Simulation summary

crystal & symmetry & method & mh* (ab plane) [m0] & hole effective mass along [001] [m0] \\
\hline
Bi2Pd4Sb2Zr3 & I-42m & r²SCAN & 0.75 & 0.79 \\